DFT results

Crystal  Symmetry  System  Method  Remark  Result
TiRhAg2Al8  P422  on the lattice of TiRhCu2Al8  PBEsol+SOC  -  D(E) averaged from about 0.4 eV below to about 0.4 eV above EF 0.461 states/eV per atom
hexagonal N6Nb5Ta  P-62m  -  DFT (LDA)  -  D(E) averaged from about 0.4 eV below to about 0.4 eV above EF 0.208 states/eV per atom
monoclinic NbPd8Pt2Ta  C2/m  uniaxial [100] strain of +3%  r²SCAN+SOC  -  D(E) averaged from about 0.4 eV below to about 0.4 eV above EF 0.590 states/eV per atom
monoclinic Cr10ReW  C2/m  -  WC  doubtful: the run may have ended in a false, metastable or unconverged electronic or spin state  D(E) averaged from about 0.4 eV below to about 0.4 eV above EF 1.007 states/eV per atom; highest spin magnetic moment among all atomic sites 0.000 Bohr magnetons
monoclinic F8InPd2  C2/m  uniaxial [010] strain of -1%  HISS  -  D(E) averaged from about 0.4 eV below to about 0.4 eV above EF 0.108 states/eV per atom; E_strain 0.625 meV/atom; stress along the uniaxial loading direction (positive for tension) -1.440 GPa
α-Ti  P63/mmc  -  HSE12  -  D(E) averaged from about 0.4 eV below to about 0.4 eV above EF 0.544 states/eV per atom
trigonal AlB2P3  P3m1  P = 2.5 GPa  DFT-PBEsol  -  D(E) averaged from about 0.4 eV below to about 0.4 eV above EF 0.132 states/eV per atom
tetragonal Hf3P4ScTi4  I4mm  -  GAM  -  D(E) averaged from about 0.4 eV below to about 0.4 eV above EF 0.529 states/eV per atom; alloy formation enthalpy from the P4/nmm parent compounds ScTiP and HfTiP 0.196 meV/atom
FeBe3  P4/mmm  -  r²SCAN-L  not the ground state; doubtful: it relaxed to a cell whose proportions differ from the given one's by over 8%  D(E) averaged from about 0.4 eV below to about 0.4 eV above EF 0.396 states/eV per atom; highest spin magnetic moment among all atomic sites 1.472 Bohr magnetons
trigonal GeSnTe3  P-31m  -  hybrid DFT (HSE06)  -  D(E) averaged from about 0.4 eV below to about 0.4 eV above EF 0.282 states/eV per atom
orthorhombic CuPSe  Pnma  -  OFR2  -  D(E) averaged from about 0.4 eV below to about 0.4 eV above EF 0.202 states/eV per atom
trigonal C5GeSi5Sn  P3m1  P = 10 GPa  DFT-PBEsol  -  D(E) averaged from about 0.4 eV below to about 0.4 eV above EF 0.127 states/eV per atom
monoclinic Al2GaV3Zn6  C2/m  biaxially strained by -1.5% in the (001) plane  optB86b-vdW  -  D(E) averaged from about 0.4 eV below to about 0.4 eV above EF 0.386 states/eV per atom
Pt4Rh6LiAu  I4/mmm  -  DFT (r2SCAN)  -  D(E) averaged from about 0.4 eV below to about 0.4 eV above EF 1.349 states/eV per atom; G_VRH 97.43 GPa; VRH Young's modulus 255.0 GPa; elastic modulus C11 335.4 GPa; elastic modulus C12 164.3 GPa; elastic modulus C13 177.8 GPa
tetragonal MnRuScSi2  I-4m2  -  SCAN+rVV10  -  D(E) averaged from about 0.4 eV below to about 0.4 eV above EF 0.348 states/eV per atom; spin polarization near the Fermi level 15.80 %; highest spin magnetic moment among all atomic sites 3.028 Bohr magnetons
orthorhombic LaRh2Ti2  Fmmm  -  optB88-vdW  -  D(E) averaged from about 0.4 eV below to about 0.4 eV above EF 0.921 states/eV per atom
monoclinic NbTa4Zr  P2/m  -  SG4  -  D(E) averaged from about 0.4 eV below to about 0.4 eV above EF 1.392 states/eV per atom
Nb4VGe  Amm2  -  revTPSS  -  D(E) averaged from about 0.4 eV below to about 0.4 eV above EF 0.971 states/eV per atom
orthorhombic PtSi3Sr  Fmm2  -  DFT-PBEsol  -  D(E) averaged from about 0.4 eV below to about 0.4 eV above EF 0.298 states/eV per atom; ω_max(Γ) of the simulation cell 400.0 1/cm
orthorhombic Nb3Pd2Zr5  Amm2  -  vdW-DF3-opt2  -  D(E) averaged from about 0.4 eV below to about 0.4 eV above EF 1.160 states/eV per atom
tetragonal BPt2  I4/mcm  at the lattice parameters of Co2B  hybrid DFT (HSE06)  -  D(E) averaged from about 0.4 eV below to about 0.4 eV above EF 0.236 states/eV per atom; ω_max(Γ) of the simulation cell 681.2 1/cm
Cu2SnTe3  Cm  -  DFT-PBEsol  -  D(E) averaged from about 0.4 eV below to about 0.4 eV above EF 0.241 states/eV per atom
monoclinic CrGe4V3Zr4  C2/m  P = 10 GPa  optPBE-vdW  -  D(E) averaged from about 0.4 eV below to about 0.4 eV above EF 0.515 states/eV per atom
tetragonal AgCMnSc2  P4/mmm  uniaxial [001] strain of +1.5%  DFT (LDA)  -  D(E) averaged from about 0.4 eV below to about 0.4 eV above EF 0.796 states/eV per atom; highest spin magnetic moment among all atomic sites 2.433 Bohr magnetons
Y3SbAsSe  C2  -  DFT (LDA)  -  D(E) averaged from about 0.4 eV below to about 0.4 eV above EF 0.297 states/eV per atom; alloy formation enthalpy from the Immm parent compounds Y3Sb2Se and Y3As2Se 16.08 meV/atom
W2AlGaS8  Cm  -  DFT-PBEsol  -  D(E) averaged from about 0.4 eV below to about 0.4 eV above EF 0.190 states/eV per atom
Fe2P-type GePt2  P-62m  -  AM05  -  D(E) averaged from about 0.4 eV below to about 0.4 eV above EF 0.243 states/eV per atom
cubic BiOY3  Pm-3m  -  DFT-PBEsol  -  D(E) averaged from about 0.4 eV below to about 0.4 eV above EF 0.965 states/eV per atom; ω_max(Γ) of the simulation cell 356.8 1/cm
V3Ge2Sn  P3m1  -  optB88-vdW  doubtful  D(E) averaged from about 0.4 eV below to about 0.4 eV above EF 0.901 states/eV per atom; spin polarization near the Fermi level 20.19 %; highest spin magnetic moment among all atomic sites 2.591 Bohr magnetons
orthorhombic Nb2Ru  Fmmm  -  DFT (LDA)  -  D(E) averaged from about 0.4 eV below to about 0.4 eV above EF 0.919 states/eV per atom
Y6C2NO3  C2/m  at 2 GPa  r²SCAN-L  -  D(E) averaged from about 0.4 eV below to about 0.4 eV above EF 0.138 states/eV per atom
Sr4NiPtCu2P4  Imm2  +2% biaxial strain in the (001) plane  WC  doubtful  D(E) averaged from about 0.4 eV below to about 0.4 eV above EF 0.339 states/eV per atom